Task: estimate the PBEsol ΔSCF on r2SCAN+rVV10 geometries result for an O atom (bonded to H and C, and to Zr of the surface; donating an H bond to O) of intact adsorbed acetylacetone (enol) on ZrO2(-111) (monoclinic, clean surface) (coverage 0.75 per nm²) (remark: not checked against measurements; at best metastable, as a reacted form is lower).
Answer: core-level O 1s binding-energy shift (relative to O bonded to H and C in gaseous Hacac) -0.89 eV

Task: estimate the ωB97M-V//r2SCAN+rVV10 result for ZrCl4 adsorbed on α-cristobalite SiO2(101) with 4.9 F per nm² (coverage 0.61 per nm², intact) (remark: not checked against measurements).
Answer: adsorption energy (negative if bound) -0.49 eV

Q: What does RPBE at r2SCAN's lattice give for a nearest-neighbor O_i–Cl_C pair in 4H-silicon carbide [P63mc, no. 186] (4H polytype, charge -1, Cs symmetry) (remark: further local modes may be missing)?
A: The mean distance from O to 2 Si neighbours (for the defect's O) is 1.710 Å.

Task: estimate the PBEsol result for polar orthorhombic (Pca21) ZrO2 with Al on 6.25% of the cation sites and compensating vacancies on 1.56% of the O sites (stress-free, one quasi-random Zr30Al2O63 cell, single domain, axis 1 the long one and 3 along the polarization as counted from fluorite) (remark: not checked against measurements).
Answer: elastic constant C11 307 GPa, elastic constant C22 366 GPa, elastic constant C33 374 GPa, elastic constant C23 127 GPa, elastic constant C13 97 GPa and elastic constant C12 124 GPa

Task: estimate the rev-vdW-DF2 result for SiFCH3 adsorbed on Si-terminated PtSi(011) (axes b < a < c).
Answer: shortest bond from adsorbate Si to surface Si 2.41 Å, C-H bond length within the adsorbate 1.10 Å, C-Si bond length within the adsorbate 1.87 Å and Si-F bond length within the adsorbate 1.62 Å

Q: What does RPBE give for the Σ9 (111)/(-1-15)[1-10] asymmetric tilt grain boundary in fluorite NiSi2 (remark: not checked against measurements; a lower structure may exist)?
A: The grain boundary energy is 0.696 J/m².

Task: estimate the transition-state theory on rev-vdW-DF2//r2SCAN+rVV10 result for the reaction SiH4(g) + Cl* → SiH3* + HCl(g) (exchange with a surface group; the two bonds swap partners) at a surface Ge atom on Ge(001)-(2×1):Cl (2.56 nm² cell) (remark: not checked against measurements).
Answer: log10 of the rate of crossing the barrier in s⁻¹ (from the gas at 1 Torr, per free site, 300 °C) -8.3, log10 of the rate of crossing the barrier in s⁻¹ (from the gas at 1 Torr, per free site, 400 °C) -6.5 and log10 of the rate of crossing the barrier in s⁻¹ (from the gas at 1 Torr, per free site, 500 °C) -5.3

Task: estimate the rev-vdW-DF2 result for CHCHCC(ads) → CHCC(ads) + CH(ads) on Ru(10-15) (remark: this method missed its lab check).
Answer: activation barrier from the adsorbed reactant 0.99 eV

Q: What does rev-vdW-DF2 give for CH3N(CH3)CH2CHN(CH)CH3/CoAl(110) with mixed Al/Co termination?
A: The net Bader charge on the adsorbate is -0.56 e, the work function change on adsorption (one adsorbate per 0.91 nm²) is -1.75 eV and the highest harmonic wavenumber of the adsorbate is 3032 cm-1.

Task: estimate the ωB97M-V//r2SCAN+rVV10 result for Ni(EtCp)2 adsorbed on hydroxylated α-Al2O3(0001), with 15.3 bridging OH per nm² (coverage 0.73 per nm², intact) (remark: not checked against measurements).
Answer: adsorption energy (negative if bound) -1.10 eV

Task: estimate the r2SCAN result for wurtzite AlN with In on 16.7% of the cation sites ((0001) film at +1% biaxial strain, one quasi-random Al40In8N48 cell) (remark: not checked against measurements).
Answer: static permittivity perpendicular to c (at fixed strain) 8.64 and static permittivity along c (at fixed strain) 10.02

Q: What does HSE06 on r2SCAN geometries give for a Zn atom (bonded to 5 O at 1.97 to 2.47 Å) in a-In–Ga–Zn–O with cation ratio In:Ga:Zn = 3:2:1 (defect-free, quenched sample 2) (remark: such values missed their lab check; a learned potential made the glass)?
A: The quadrupole coupling C_Q of ⁶⁷Zn is 14.1 MHz.

Q: What does rev-vdW-DF2 give for the reaction MoO2(acac)* → MoO(acac)* + O* on Mo(110) (acac: acetylacetonate) (remark: this method puts whole depositions too far uphill)?
A: The reaction energy (each species adsorbed separately) is -0.91 eV.

Task: estimate the rev-vdW-DF2 result for the reaction WH2(Cp)* → WH2* + (Cp)* on W(110) (remark: this method missed its lab check; DFT didn't follow the whole path).
Answer: activation barrier from the adsorbed reactant 1.43 eV

Task: estimate the transition-state theory on r2SCAN+rVV10 with RPBE's prefactor result for an Co monomer at a B step, the kind with triangular microfacets, on Co(0001) (remark: this method missed its lab check on barriers; the prefactor is assumed, and may be tenfold off).
Answer: rate per path of descending the step by exchange (25 °C) 1.8e+10 s⁻¹ and rate per path of descending the step by exchange (100 °C) 4.8e+10 s⁻¹

Q: What does r2SCAN+rVV10 give for yttrium-doped wurtzite AlN (8.33% of cation sites) ((0001) film at +1% biaxial strain, one quasi-random Al44Y4N48 cell, single domain)?
A: The clamped-ion piezoelectric constant e33 is -0.41 C/m², the internal-strain part of the piezoelectric constant e33 is 2.31 C/m² and the clamped-ion elastic constant C33 is 420 GPa.

Q: What does r2SCAN+rVV10 give for polar orthorhombic (Pca21) ZrO2 with Dy on 6.25% of the cation sites and compensating vacancies on 1.56% of the O sites (stress-free, one quasi-random Zr30Dy2O63 cell)?
A: The mean static permittivity (at fixed strain) is 25.3, the static permittivity along the long axis a (at fixed strain) is 21.2, the static permittivity along b (at fixed strain) is 26.4 and the static permittivity along the polar axis c (at fixed strain) is 28.3.

Q: What does r2SCAN give for lutetium-doped wurtzite GaN (8.33% of cation sites) ((0001) film at -1% biaxial strain, one quasi-random Ga44Lu4N48 cell, uniform polarization reversal through the layered hexagonal structure) (remark: the same calculation in r2SCAN+rVV10 missed its lab check; real films switch at far lower fields)?
A: The intrinsic coercive field from the path's steepest slope (forward) is 43.3 MV/cm and the intrinsic coercive field from the path's steepest slope (backward) is 43.3 MV/cm.

Task: estimate the PBEsol result for polar orthorhombic (Pca21) ZrO2 with Sc on 6.25% of the cation sites and Ta on 6.25% of the cation sites (stress-free, one quasi-random Zr28Sc2Ta2O64 cell, single domain, axis 1 the long one and 3 along the polarization as counted from fluorite) (remark: not checked against measurements).
Answer: piezoelectric constant e33 -1.54 C/m², piezoelectric constant e31 -1.72 C/m², piezoelectric constant e32 -1.78 C/m², piezoelectric constant e15 -0.29 C/m² and piezoelectric constant e24 0.78 C/m²

Task: estimate the r2SCAN+rVV10 result for the reaction PH2C(CH3)3(g) → PHC(CH3)3* + H* (dissociative adsorption; PHC(CH3)3 goes to the In atom and H to the P atom) at the two atoms of one dimer (bare In and bare P) on adsorbate-free InP(001) in the 2×4 mixed-dimer structure (2.77 nm² cell).
Answer: Bader charge of the reacting In atom at the transition state 0.47 e and Bader charge of the reacting H atom at the transition state 0.05 e

Q: What does RPBE give for a Ge dangling bond (backed by two Ge and one O) near the interface of SiO2 on Ge(001) (0.6 Å into the Ge from interface 1, total charge 0, reaction: Ge• + H2O → Ge-OH + H) (remark: one path at one site in one model; the bonds that change differ from those named; the released atom ends up bonded, not free; not checked against measurements)?
A: The energy of the final state relative to the neutral dangling bond alone and H2O in the gas is 1.38 eV.

Q: What does HSE06 give for diffusion of the pair of substitutional As and a vacancy on Si sites along the Σ13 (510)[001] symmetric tilt grain boundary in diamond-cubic Si (charge 0) (remark: not checked against measurements)?
A: The segregation energy from the same defect in bulk Si (negative if bound) is -1.43 eV.

Q: What does PBEsol give for rock salt ZnO with uncompensated vacancies on 6.25% of the O sites (stress-free, Zn48O45 cell) (remark: the same calculation in r2SCAN+rVV10 missed its lab check; an electronic state is unsure)?
A: The energy relative to the wurtzite phase is 247.9 meV per formula unit.

Task: estimate the B2GP-PLYP-D3(BJ)//ωB97X-D3(BJ) result for the AlCl2(NH3) + Cl channel of gas-phase AlCl3(NH3) dissociation (remark: not checked against measurements).
Answer: bond dissociation energy at 0 K 5.32 eV